BaMg2O3 in Immm, biaxially strained by -2.25% in the (010) plane
functional: PBEsol
distance from magnesium to the furthest atom in its first coordination sphere: 2.139 Å
strain perpendicular to the (010) plane: 1.715 %

Sr5MgS6 in C2/m, uniaxial strain ∥ [010]: +1.2%
functional: HSE06
distance from magnesium to the furthest atom in its first coordination sphere: 2.833 Å
strain averaged over the two transverse directions: -0.299 %

MgPb2I6 in C2/m, uniaxial strain ∥ [010]: +1.5%
functional: r2SCAN+D3(BJ)
distance from magnesium to the furthest atom in its first coordination sphere: 3.015 Å
strain averaged over the two transverse directions: -0.431 %

Ca4MgTe5 in Immm
functional: r2SCAN
distance from magnesium to the furthest atom in its first coordination sphere: 3.164 Å

MgB2C2 in Pnnm, at 20 gigapascals
functional: r2SCAN
distance from magnesium to the furthest atom in its first coordination sphere: 2.364 Å
relative change in volume ΔV/V0: -12.15 %

orthorhombic magnesium silicon nitride, biaxially strained by +0.75% in the (100) plane
functional: r2SCAN
distance from magnesium to the furthest atom in its first coordination sphere: 2.135 Å
strain perpendicular to the (100) plane: -0.503 %

MgHfSiO5 in Cc, at 8 gigapascals
functional: r2SCAN
distance from magnesium to the furthest atom in its first coordination sphere: 2.090 Å
relative change in volume ΔV/V0: -6.046 %

Mg3Te2S in Cc, biaxially strained by -0.75% in the (001) plane
functional: r2SCAN
distance from magnesium to the furthest atom in its first coordination sphere: 2.800 Å
strain perpendicular to the (001) plane: 0.574 %

Ca2MgPAs in Cmc2_1, biaxially strained by +0.8% in the (010) plane
functional: r2SCAN
distance from magnesium to the furthest atom in its first coordination sphere: 2.745 Å
strain perpendicular to the (010) plane: -0.553 %

Mg2V2O7 in C2/m, -0.5% biaxial strain in the (100) plane
functional: r2SCAN
distance from magnesium to the furthest atom in its first coordination sphere: 2.190 Å
strain perpendicular to the (100) plane: 0.590 %

MgY4Se7 in Cm, +1% uniaxial strain along [010]
functional: PBEsol
distance from magnesium to the furthest atom in its first coordination sphere: 2.763 Å
strain averaged over the two transverse directions: -0.265 %

MgCd2ZnSO3 in Pm, uniaxial strain ∥ [010]: -0.8%
functional: HSE06
distance from magnesium to the furthest atom in its first coordination sphere: 2.070 Å
strain averaged over the two transverse directions: 0.269 %

ordered Mg0.5Cd0.5S0.5Se0.5 in Pmm2, biaxially strained by +0.8% in the (010) plane
functional: r2SCAN
distance from magnesium to the furthest atom in its first coordination sphere: 2.564 Å
strain perpendicular to the (010) plane: -0.751 %

Mg3ZnCd in Imm2, at 1.5 GPa
functional: r2SCAN
distance from magnesium to the furthest atom in its first coordination sphere: 3.334 Å
relative change in volume ΔV/V0: -2.876 %

BeMg3Te4 in Cm, -0.5% uniaxial strain along [010]
functional: r2SCAN
distance from magnesium to the furthest atom in its first coordination sphere: 2.851 Å
strain averaged over the two transverse directions: 0.137 %

MgVO2 in C2/m, uniaxial strain ∥ [100]: +2%
functional: HSE06
distance from magnesium to the furthest atom in its first coordination sphere: 2.104 Å
strain averaged over the two transverse directions: -0.416 %

Mg2Cd3Se2Te3 in Imm2, at 2 GPa
functional: r2SCAN
distance from magnesium to the furthest atom in its first coordination sphere: 2.744 Å
relative change in volume ΔV/V0: -4.140 %

ordered Mg0.5Hg0.25Zn0.25Te in Pmm2, biaxially strained by +1.6% in the (100) plane
functional: r2SCAN
distance from magnesium to the furthest atom in its first coordination sphere: 2.824 Å
strain perpendicular to the (100) plane: -1.271 %

Mg6IrRh2Cu3 in C2/m, at 6 gigapascals
functional: r2SCAN
distance from magnesium to the furthest atom in its first coordination sphere: 3.111 Å
relative change in volume ΔV/V0: -4.897 %

Mg3ZnO4 in Pmm2, at 12 GPa
functional: r2SCAN
distance from magnesium to the furthest atom in its first coordination sphere: 2.062 Å
relative change in volume ΔV/V0: -6.848 %

ordered Mg0.25Cd0.5Hg0.25S in Pm, uniaxial strain ∥ [001]: +1.2%
functional: r2SCAN
distance from magnesium to the furthest atom in its first coordination sphere: 2.470 Å
strain averaged over the two transverse directions: -0.428 %

wurtzite-derived Mg2PN3, biaxially strained by +1% in the (100) plane
functional: r2SCAN
distance from magnesium to the furthest atom in its first coordination sphere: 2.142 Å
strain perpendicular to the (100) plane: -0.645 %

dimagnesium silicate (Mg2SiO4) in Cmc2_1, biaxially strained by -1.2% in the (001) plane
functional: r2SCAN
distance from magnesium to the furthest atom in its first coordination sphere: 2.115 Å
strain perpendicular to the (001) plane: 0.680 %

Mg4Cd2TeSe5 in P1
functional: PBEsol
distance from magnesium to the furthest atom in its first coordination sphere: 2.758 Å

MgSbO2F in P2_1/m, uniaxial strain ∥ [001]: -1%
functional: r2SCAN+rVV10
distance from magnesium to the furthest atom in its first coordination sphere: 2.141 Å
strain averaged over the two transverse directions: 0.438 %

Sr2Mg2PdPtSi4 in C222, +0.75% biaxial strain in the (100) plane
functional: r2SCAN
distance from magnesium to the furthest atom in its first coordination sphere: 2.627 Å
strain perpendicular to the (100) plane: -0.523 %

Mg3Hf3NiPd5 in Cmm2, at 4 gigapascals
functional: r2SCAN
distance from magnesium to the furthest atom in its first coordination sphere: 3.298 Å
relative change in volume ΔV/V0: -3.323 %

magnesium metavanadate (MgV2O6) in C2/m, uniaxial strain ∥ [100]: -2.4%
functional: PBEsol
remark: doubtful: a label or description may not fit the structure that was computed
distance from magnesium to the furthest atom in its first coordination sphere: 2.190 Å
strain averaged over the two transverse directions: 0.077 %

Mg6SO3Se2 in P1
functional: r2SCAN
distance from magnesium to the furthest atom in its first coordination sphere: 2.201 Å

KMgCuSe2 in P2/c, at 2 gigapascals
functional: r2SCAN
distance from magnesium to the furthest atom in its first coordination sphere: 2.577 Å
relative change in volume ΔV/V0: -8.605 %